trigonal K$_{6}$O$_{2}$Se in P$\bar{3}$1m
functional: HSE
calculated direct band gap: 1.935 eV

Ga2SSeTe in Cc
functional: sX-LDA
calculated direct band gap: 2.162 eV

orthorhombic MgCd$_{2}$S$_{3}$ in Cmc2$_{1}$
functional: HSE12s
calculated direct band gap: 3.007 eV

monoclinic BiAs$_{3}$Se$_{6}$ in P2$_{1}$/m, (010) facet, 3.8-Å-thick slab
functional: GGA-PBEsol
calculated direct band gap: 1.416 eV

Mg2Zn3S5 in Imm2, (100) surface, 5.8 Å film
functional: r2SCAN+D4
calculated direct band gap: 3.310 eV

BeCN$_{2}$, slab cut parallel to the (100) plane, thickness ≈ 9 Å, indices referred to the ordered cell
functional: WC
calculated direct band gap: 4.067 eV

rhombohedral ordered Cd$_{0.75}$Zn$_{0.25}$S$_{0.25}$Te$_{0.75}$ in R3m, (11$\bar{2}$0) facet, 11.0-Å-thick slab
functional: GGA-PBEsol
calculated direct band gap: 1.282 eV

rhombohedral CdSnCl$_{6}$ in R$\bar{3}$
functional: HSE12
calculated direct band gap: 3.730 eV